With r²SCAN+D3(BJ), we obtain for an isolated sheet of ordered Hf0.5Ti0.5Se1.5Te0.5 (Pm, monoclinic) (layer count 1) a mean distance to the nearest neighbour of 2.618 Å, a height between the outermost atoms of 3.318 Å, a lattice constant a of 3.703 Å and a lattice constant b of 6.436 Å.

Calculations on RuNi5 (010) (Pmmn, orthorhombic) (7.5 Å thick) with r²SCAN yield a mean distance to the nearest neighbour of 2.425 Å, a distance between the film's outermost nuclei of 6.064 Å and a shortest distance between two atoms of 2.385 Å.

With r²SCAN, we obtain for the (100) surface of TiRu4Ge3 (I4/mmm) (8.5 Å film) a mean distance to the nearest neighbour of 2.520 Å, a distance between the film's outermost nuclei of 6.804 Å and a shortest distance between two atoms of 2.440 Å.

With PBEsol, we obtain for a (010) thin film of Ba3In2Bi4 (film thickness ~7 Å, plane indexed on the ordered lattice, Al replacing the outermost In atoms) a mean distance to the nearest neighbour of 3.027 Å, a height between the outermost atoms of 5.071 Å and a distance from a replaced site to the nearest atom of the rest of the film of 2.762 Å.

With r²SCAN, we obtain for CaPtP (11-20) (P-6m2, hexagonal) (4.0 Å thick) a mean distance to the nearest neighbour of 2.465 Å, a distance between the film's outermost nuclei of 2.704 Å and a shortest distance between two atoms of 2.254 Å.

Calculations on TaCoNiSi3 (11-20) (R3m, rhombohedral) (7.7 Å thick) with r²SCAN yield a mean distance to the nearest neighbour of 2.291 Å, a distance between the film's outermost nuclei of 5.893 Å and a shortest distance between two atoms of 2.244 Å.

With r²SCAN, we obtain for Ti2Nb2C3 (001) (C2/m, monoclinic) (5.3 Å thick) a mean distance to the nearest neighbour of 2.104 Å, a distance between the film's outermost nuclei of 3.619 Å and a shortest distance between two atoms of 2.051 Å.

Calculations on YbFe4Ge2 (100) (P4_2/mnm, tetragonal) (7.1 Å thick) with PBEsol yield a mean distance to the nearest neighbour of 2.356 Å, a distance between the film's outermost nuclei of 6.960 Å and a shortest distance between two atoms of 2.232 Å.

With PBEsol, we obtain for RuCoNi2 (11-20) (P-6m2, hexagonal) (7.6 Å thick) a mean distance to the nearest neighbour of 2.398 Å, a distance between the film's outermost nuclei of 6.308 Å and a shortest distance between two atoms of 2.327 Å.

With r²SCAN, we obtain for AuZnGe (110) (F-43m, cubic) (6.4 Å thick) a mean distance to the nearest neighbour of 2.577 Å, a distance between the film's outermost nuclei of 4.597 Å and a shortest distance between two atoms of 2.526 Å.

Calculations on an isolated sheet of epsilon-InSe (P-6m2, hexagonal) (3L) with r²SCAN+D3(BJ) yield a mean distance to the nearest neighbour of 2.645 Å, a height between the outermost atoms of 22.27 Å and a mean spacing of the layers of 8.472 Å.

With PBEsol, we obtain for a (110) thin film of Mn2FeGa (thickness ≈ 8 Å, Sn substituted for the outermost Ga) (remark: doubtful) a mean distance to the nearest neighbour of 2.396 Å, a height between the outermost atoms of 7.022 Å and a distance from a replaced site to the nearest atom of the rest of the film of 2.556 Å.

Calculations on Nb4Ru5Co (010) (C2/m, monoclinic) (8.4 Å thick) with r²SCAN yield a mean distance to the nearest neighbour of 2.557 Å, a distance between the film's outermost nuclei of 6.533 Å and a shortest distance between two atoms of 2.499 Å.

With r²SCAN, we obtain for BaAgVTe3 (001) (P2_1/m, monoclinic) (9.5 Å thick) a mean distance to the nearest neighbour of 2.866 Å, a distance between the film's outermost nuclei of 7.290 Å and a shortest distance between two atoms of 2.685 Å.

Calculations on CsO3 (001) (P2_1/c, monoclinic) (3.9 Å thick) with PBEsol yield a mean distance to the nearest neighbour of 1.754 Å, a distance between the film's outermost nuclei of 2.108 Å and a shortest distance between two atoms of 1.347 Å.

Calculations on HfNb2C3 (10-10) (P-3m1, trigonal) (11.0 Å thick) with r²SCAN yield a mean distance to the nearest neighbour of 2.116 Å, a distance between the film's outermost nuclei of 9.794 Å and a shortest distance between two atoms of 1.960 Å.